SiH(ads) → H(ads) + Si(ads) on Mo(110) at 10.7 nm⁻² F precoverage, lateral cell area: 1.12 nm²
functional: harmonic transition-state theory on optB88-vdW//rev-vdW-DF2
remark: the same calculation in rev-vdW-DF2 missed its lab check on clean surfaces' barriers; the layer rearranges into a higher form than its reference, and a lower one may exist; the layer has a lower arrangement that the search missed; the saddle is mainly another motion than the bond's breaking
log₁₀ of the forward rate constant k<sub>f</sub> (s⁻¹) at 200 °C: 10.3
log₁₀ of the forward rate constant k<sub>f</sub> (s⁻¹) at 300 °C: 10.8
log₁₀ of the forward rate constant k<sub>f</sub> (s⁻¹) at 400 °C: 11.1
log10 k<sub>b</sub> (s⁻¹ per site, unit coverages) at 300 °C: 9.9

step in which adsorbed CHCHCHCHCC and adsorbed O react to give adsorbed CCHCHCHCC and adsorbed OH on Cu(111)
functional: harmonic transition-state theory on optB88-vdW//rev-vdW-DF2
remark: the same calculation in rev-vdW-DF2 missed its lab check on barriers
log10(k<sub>f</sub>/s⁻¹) at 200 °C, per site at unit coverages: 5.1
log10(k<sub>f</sub>/s⁻¹) at 300 °C, per site at unit coverages: 6.6
log10(k<sub>f</sub>/s⁻¹) at 400 °C, per site at unit coverages: 7.6
log10 k<sub>b</sub> (s⁻¹ per site, unit coverages) at 300 °C: 2.7

ligand loss from adsorbed Al(N(CH<sub>3</sub>)<sub>3</sub>) yielding one Al adatom and adsorbed N(CH<sub>3</sub>)<sub>3</sub> on Al-terminated Al<sub>3</sub>Ta(110)
functional: harmonic transition-state theory on rev-vdW-DF2
remark: this method missed its lab check on barriers
log₁₀ of the forward rate constant k<sub>f</sub> (s⁻¹) at 200 °C: 10.9
log₁₀ of the forward rate constant k<sub>f</sub> (s⁻¹) at 300 °C: 11.3
log₁₀ of the forward rate constant k<sub>f</sub> (s⁻¹) at 400 °C: 11.5
log10 k<sub>b</sub> (s⁻¹ per site, unit coverages) at 300 °C: 7.8

Al(C<sub>2</sub>H<sub>5</sub>)F(ads) → AlF(ads) + C<sub>2</sub>H<sub>5</sub>(ads) on RuAl(100) with Al termination
functional: harmonic transition-state theory on r²SCAN+rVV10//rev-vdW-DF2
remark: the same calculation in rev-vdW-DF2 missed its lab check on barriers
log₁₀ of the forward rate constant k<sub>f</sub> (s⁻¹) at 200 °C: 3.6
log₁₀ of the forward rate constant k<sub>f</sub> (s⁻¹) at 300 °C: 5.2
log₁₀ of the forward rate constant k<sub>f</sub> (s⁻¹) at 400 °C: 6.4
log10 k<sub>b</sub> (s⁻¹ per site, unit coverages) at 300 °C: 10.7

the reaction CHCHCHCCH* → CHCHCHC* + CH* on Si-terminated CoSi2(111)
functional: harmonic transition-state theory on optB88-vdW//rev-vdW-DF2
remark: the same calculation in rev-vdW-DF2 missed its lab check on barriers; the surface itself rearranges
log₁₀ of the forward rate constant k<sub>f</sub> (s⁻¹) at 200 °C: -8.0
log₁₀ of the forward rate constant k<sub>f</sub> (s⁻¹) at 300 °C: -4.3
log₁₀ of the forward rate constant k<sub>f</sub> (s⁻¹) at 400 °C: -1.7
log10 k<sub>b</sub> (s⁻¹ per site, unit coverages) at 300 °C: 8.6

the reaction SiH3OC(CH3)(CHC(CH3)(O))* → acac* + SiH3* on Si-terminated NiSi2(111), acac: acetylacetonate
functional: harmonic transition-state theory on r²SCAN+rVV10//rev-vdW-DF2
remark: the same calculation in rev-vdW-DF2 missed its lab check on barriers; a lower, chelated state may have been missed
log₁₀ of the forward rate constant k<sub>f</sub> (s⁻¹) at 200 °C: 3.2
log₁₀ of the forward rate constant k<sub>f</sub> (s⁻¹) at 300 °C: 5.0
log₁₀ of the forward rate constant k<sub>f</sub> (s⁻¹) at 400 °C: 6.3

reaction CHC* → CH* + C* on Al/Sc-terminated Al3Sc(111) precovered with 13.8 N per nm², lateral cell area: 1.16 nm²
functional: harmonic transition-state theory on RPBE//rev-vdW-DF2
remark: the surface itself rearranges; the layer rearranges into a lower form than its reference; the layer has a lower arrangement that the search missed; the barrier may be too high, as the path starts above the reactants' lowest state; counts from the reactant's rearranged layer; the top may be too high, as its layer is in a higher form than the reactant's; the layer is metastable
log₁₀ of the forward rate constant k<sub>f</sub> (s⁻¹) at 200 °C: -20.5
log₁₀ of the forward rate constant k<sub>f</sub> (s⁻¹) at 300 °C: -14.8
log₁₀ of the forward rate constant k<sub>f</sub> (s⁻¹) at 400 °C: -10.9

elementary step TiF<sub>4</sub>* + AlH<sub>3</sub>* → AlH<sub>3</sub>F* + TiF<sub>3</sub>* on the Al-terminated (110) surface of γ-TiAl
functional: harmonic transition-state theory on RPBE//rev-vdW-DF2
log10(k<sub>f</sub>/s⁻¹) at 200 °C, per site at unit coverages: 6.6
log10(k<sub>f</sub>/s⁻¹) at 300 °C, per site at unit coverages: 7.8
log10(k<sub>f</sub>/s⁻¹) at 400 °C, per site at unit coverages: 8.6